Simulation summary

crystal; symmetry; case; functional; remark; result
Cu; Fm-3m; free-standing 1.43 nm thick (100) film, 8 atomic layers, 300 K, current along [011]; PBEsol on rescaled r2SCAN geometries; not checked against measurements; "ballistic Landauer conductance per width 21.1 G₀/nm; Sharvin conductance per unit area 1.15 ×10¹⁵ S/m²; per-area ballistic conductance ratio (G/A)/(G/A)_bulk 0.968; conductivity normalised by its bulk value at the same constant τ 0.889"
tantalum phosphide; I4_1md; unsupported (001) film with a thickness of 1.71 nm, made, 12 atomic layers, unlike faces with the top one Ta-terminated, 300 K, current along the more conductive in-plane <100> axis; PBEsol on rescaled r2SCAN geometries; "not checked against measurements; functionals differ widely on its moments"; "ballistic Landauer conductance per width 11.3 G₀/nm; Sharvin conductance per unit area 0.516 ×10¹⁵ S/m²; per-area ballistic conductance ratio (G/A)/(G/A)_bulk 10.1; conductivity normalised by its bulk value at the same constant τ 6.95"
Mo2N; I41/amd; free-standing 0.4 nm thick (001) film, 6 atomic layers, 300 K, current along the less conductive in-plane <100> axis; PBEsol on rescaled r2SCAN geometries; not checked against measurements; "ballistic Landauer conductance per width 1.98 G₀/nm; Sharvin conductance per unit area 0.390 ×10¹⁵ S/m²; per-area ballistic conductance ratio (G/A)/(G/A)_bulk 0.409; conductivity normalised by its bulk value at the same constant τ 0.240"
tungsten disilicide; I4/mmm; unsupported (110) film with a thickness of 0.23 nm, made, 1 atomic layer, 300 K, current along [1-10]; PBEsol on rescaled r2SCAN geometries; not checked against measurements; "ballistic conductance per unit width at E − E_F = -0.2 eV 4.62 G₀/nm; ballistic conductance per unit width at E − E_F = -0.1 eV 4.96 G₀/nm; ballistic conductance per unit width at E − E_F = +0.1 eV 5.07 G₀/nm; ballistic conductance per unit width at E − E_F = +0.2 eV 4.87 G₀/nm"